DFT results

Q: What does DFT-PBEsol give for ZrVN2 (space group Pmma, #51) (lattice fixed to that of ZrTiN2)?
A: The electronic density of states near the Fermi level (within about 0.2 eV) is 0.582 states/eV per atom, the spin polarization near E_F is 7.21 % and the maximum atom-resolved spin moment is 0.508 μ_B.

Q: What does vdW-DF3-opt1 give for ordered Mg0.5Zn0.5Ga3 (space group P4/mmm, #123)?
A: The electronic density of states near the Fermi level (within about 0.2 eV) is 0.360 states/eV per atom.

Task: estimate the DFT (r2SCAN) result for CuZn2Ga (space group P63/mmc, #194).
Answer: electronic density of states near the Fermi level (within about 0.2 eV) 0.268 states/eV per atom

Task: estimate the HSE12s+SOC result for Y4NO3 (space group Pm-3m, #221).
Answer: electronic density of states near the Fermi level (within about 0.2 eV) 0.233 states/eV per atom

Task: estimate the optB88-vdW result for HfTiZn (space group P4/nmm).
Answer: electronic density of states near the Fermi level (within about 0.2 eV) 1.207 states/eV per atom

Q: What does DFT-PBEsol give for AlB3P2As2 (space group P3m1, #156) (under biaxial strain of -2% in the (0001) plane)?
A: The electronic density of states near the Fermi level (within about 0.2 eV) is 0.295 states/eV per atom, the E_strained − E_unstrained is 4.774 meV atom⁻¹ and the direction-averaged in-plane stress σ_ip (positive for tension) is -3.377 GPa.

Task: estimate the AM05 result for ZrTaPt (space group P4/nmm, #129).
Answer: electronic density of states near the Fermi level (within about 0.2 eV) 0.738 states/eV per atom

Task: estimate the DFT-PBEsol result for Ti3Ru2Ga (space group P4/mmm, #123) (lattice fixed to that of Ti3Fe2Ga).
Answer: electronic density of states near the Fermi level (within about 0.2 eV) 0.418 states/eV per atom

Task: estimate the DFT (r2SCAN) result for MoAu3 (space group P63/mmc, #194) (lattice fixed to that of MoIr3).
Answer: electronic density of states near the Fermi level (within about 0.2 eV) 0.864 states/eV per atom

Task: estimate the HSEsol result for CoNi3Pt2 (space group P3m1).
Answer: electronic density of states near the Fermi level (within about 0.2 eV) 0.420 states/eV per atom, spin polarization near E_F -41.30 % and maximum atom-resolved spin moment 2.024 μ_B

Task: estimate the hybrid DFT (HSE06) result for MnZnGe (space group P4/nmm, #129) (remark: not the ground state).
Answer: electronic density of states near the Fermi level (within about 0.2 eV) 0.294 states/eV per atom, spin polarization near E_F -18.44 % and maximum atom-resolved spin moment 4.140 μ_B

Task: estimate the TPSS result for RhPt2Mg3 (space group P4/mmm, #123).
Answer: electronic density of states near the Fermi level (within about 0.2 eV) 0.260 states/eV per atom